Computed values

At the optPBE-vdW level, AgMg₂BaSi (I4mm) shows a density of states within about 0.2 eV of the Fermi energy of 0.450 states/eV per atom.

According to MACE-MPA-0 (machine-learned potential), KAg2PO4 (I-42m) (remark: without LO-TO splitting) has a top zone-centre optical mode of 913 cm⁻¹.

At the Stillinger-Weber (force field) level, ZnCd4S4Se (P1) (-1% uniaxial strain along [010]) shows a cell volume per atom of 24 Å³ per atom.

At the hybrid DFT (HSE06) level, Cs₂GeClBr₃ (Immm) ((001) in-plane biaxial strain of -2%) shows a calculated E_gap of 1.8 eV.

According to r2SCAN+D3(BJ), C₁₆H₁₆N₂Te₄ (P-1) has an average electron effective mass of 1.09 mₑ.

At the hybrid DFT (HSE06) level, TiMg₂SiN₄ (Pmn2₁) ((001) in-plane biaxial strain of +1.5%) shows a maximum first-shell Mg–neighbour separation r_max of 2.134 angstrom and a (001) out-of-plane strain of -1.650 %.

According to hybrid DFT (HSE06), Cu₂CaTe₂ (P-3m1) has a calculated E_gap of 1.9 eV.

According to DFT (PBEsol), Cu₅Ag (P2/m) has an incompressibility of 156 GPa.

At the SOGGA level, In₃Ag₄ (I4/mmm) (remark: doubtful) shows a density of states within about 0.2 eV of the Fermi energy of 0.265 states/eV per atom.

At the hybrid DFT (HSE06) level, Bi2TlS4Cl (C2/m) (at 1.5 GPa) shows a calculated E_gap of 1.7 eV.

At the PET-MAD-S 1.6+D3(BJ) (machine-learned potential) level, Na₂TeF₆ (P-31c) shows an incompressibility of 33 GPa.

According to PBEsol+SOC, ordered Mg₀.₅Cd₀.₅Co (P4/mmm) (remark: not the ground state) has a density of states within about 0.2 eV of the Fermi energy of 1.503 states/eV per atom, a largest single-site spin moment (m_max) of 1.244 μ_B and a magnitude of the largest atomic orbital magnetic moment of 0.117 μ_B.